DFT results

Task: estimate the r2SCAN+rVV10 result for Ba₂Ca₂OSb₂ [I4/mmm].
Answer: vib. free energy (50 K) 25 meV/atom, vib. free energy (100 K) 20 meV/atom, vib. free energy (200 K) -3 meV/atom, vib. free energy (298 K) -38 meV/atom, vib. free energy (600 K) -188 meV/atom and vib. free energy (1000 K) -447 meV/atom

Task: estimate the DFT (r2SCAN) result for Ba5Ir2O10 [C2221].
Answer: vib. free energy (50 K) 48 meV/atom, vib. free energy (100 K) 44 meV/atom, vib. free energy (200 K) 28 meV/atom, vib. free energy (298 K) 3 meV/atom, vib. free energy (600 K) -114 meV/atom and vib. free energy (1000 K) -326 meV/atom

Q: What does DFT (r2SCAN) give for O₂₄P₆Ta₃Te [R3]?
A: The vib. free energy (50 K) is 89 meV/atom, the vib. free energy (100 K) is 87 meV/atom, the vib. free energy (200 K) is 78 meV/atom, the vib. free energy (298 K) is 62 meV/atom, the vib. free energy (600 K) is -16 meV/atom and the vib. free energy (1000 K) is -172 meV/atom.

Task: estimate the r2SCAN+rVV10 result for KPrTe₄ [P4/nbm].
Answer: vib. free energy (50 K) 17 meV/atom, vib. free energy (100 K) 9 meV/atom, vib. free energy (200 K) -22 meV/atom, vib. free energy (298 K) -65 meV/atom, vib. free energy (600 K) -240 meV/atom and vib. free energy (1000 K) -532 meV/atom

Task: estimate the DFT (r2SCAN) result for BaMnO₂Se [Cmcm].
Answer: vib. free energy (50 K) 50 meV/atom, vib. free energy (100 K) 46 meV/atom, vib. free energy (200 K) 30 meV/atom, vib. free energy (298 K) 5 meV/atom, vib. free energy (600 K) -109 meV/atom and vib. free energy (1000 K) -319 meV/atom

Task: estimate the DFT (r2SCAN) result for Ag2GeO3 [Cmc21].
Answer: vib. free energy (50 K) 53 meV/atom, vib. free energy (100 K) 48 meV/atom, vib. free energy (200 K) 30 meV/atom, vib. free energy (298 K) 3 meV/atom, vib. free energy (600 K) -117 meV/atom and vib. free energy (1000 K) -333 meV/atom

Q: What does DFT (r2SCAN) give for Cs2S2O6 [P63mc]?
A: The vib. free energy (50 K) is 76 meV/atom, the vib. free energy (100 K) is 72 meV/atom, the vib. free energy (200 K) is 53 meV/atom, the vib. free energy (298 K) is 27 meV/atom, the vib. free energy (600 K) is -85 meV/atom and the vib. free energy (1000 K) is -287 meV/atom.

Q: What does r2SCAN+U give for BaMn₂O₁₄Si₄Sr₂ [C2]?
A: The vib. free energy (50 K) is 81 meV/atom, the vib. free energy (100 K) is 80 meV/atom, the vib. free energy (200 K) is 71 meV/atom, the vib. free energy (298 K) is 57 meV/atom, the vib. free energy (600 K) is -22 meV/atom and the vib. free energy (1000 K) is -179 meV/atom.

Task: estimate the DFT (r2SCAN) result for As₂Mn₂Sr [I4/mmm].
Answer: vib. free energy (50 K) 27 meV/atom, vib. free energy (100 K) 22 meV/atom, vib. free energy (200 K) 0.0 meV/atom, vib. free energy (298 K) -33 meV/atom, vib. free energy (600 K) -178 meV/atom and vib. free energy (1000 K) -431 meV/atom

Q: What does r2SCAN+rVV10 give for mackinawite (FeS)?
A: The vib. free energy (50 K) is 42 meV/atom, the vib. free energy (100 K) is 40 meV/atom, the vib. free energy (200 K) is 26 meV/atom, the vib. free energy (298 K) is 2 meV/atom, the vib. free energy (600 K) is -112 meV/atom and the vib. free energy (1000 K) is -321 meV/atom.

Q: What does DFT (r2SCAN) give for Fe₆Ga₆Sc [Immm]?
A: The vib. free energy (50 K) is 36 meV/atom, the vib. free energy (100 K) is 33 meV/atom, the vib. free energy (200 K) is 18 meV/atom, the vib. free energy (298 K) is -8 meV/atom, the vib. free energy (600 K) is -129 meV/atom and the vib. free energy (1000 K) is -349 meV/atom.

Task: estimate the DFT (r2SCAN) result for Bi2WO6 [Pca21].
Answer: vib. free energy (50 K) 60 meV/atom, vib. free energy (100 K) 57 meV/atom, vib. free energy (200 K) 44 meV/atom, vib. free energy (298 K) 23 meV/atom, vib. free energy (600 K) -79 meV/atom and vib. free energy (1000 K) -270 meV/atom

Task: estimate the r2SCAN+U result for Cl₁₈Nb₆Rb₂V [R3̄].
Answer: vib. free energy (50 K) 35 meV/atom, vib. free energy (100 K) 31 meV/atom, vib. free energy (200 K) 14 meV/atom, vib. free energy (298 K) -14 meV/atom, vib. free energy (600 K) -142 meV/atom and vib. free energy (1000 K) -370 meV/atom

Task: estimate the DFT (r2SCAN) result for In₃S₆Y [P2₁/m].
Answer: vib. free energy (50 K) 34 meV/atom, vib. free energy (100 K) 31 meV/atom, vib. free energy (200 K) 13 meV/atom, vib. free energy (298 K) -15 meV/atom, vib. free energy (600 K) -144 meV/atom and vib. free energy (1000 K) -373 meV/atom

Q: What does r2SCAN+rVV10 give for Cd₂Sb₂Sr [P3̄m1]?
A: The vib. free energy (50 K) is 17 meV/atom, the vib. free energy (100 K) is 9 meV/atom, the vib. free energy (200 K) is -22 meV/atom, the vib. free energy (298 K) is -64 meV/atom, the vib. free energy (600 K) is -239 meV/atom and the vib. free energy (1000 K) is -531 meV/atom.

Q: What does DFT (r2SCAN) give for Mg₂O₈Te₃ [C2/c]?
A: The vib. free energy (50 K) is 67 meV/atom, the vib. free energy (100 K) is 65 meV/atom, the vib. free energy (200 K) is 55 meV/atom, the vib. free energy (298 K) is 38 meV/atom, the vib. free energy (600 K) is -50 meV/atom and the vib. free energy (1000 K) is -223 meV/atom.